{"formula": "triclinic TiInF6", "sg": "P-1, #2", "xc": "r2SCAN+U", "bulk modulus B [GPa]": 20}
{"formula": "LiSnAs", "sg": "R-3m", "xc": "r2SCAN+rVV10", "bulk modulus B [GPa]": 44}